Within rev-vdW-DF2, H2O adsorbed on the clean Cu(111) surface (1.14 intact molecules per nm²) is found to have a shortest bond from adsorbate O to surface Cu of 2.28 Å.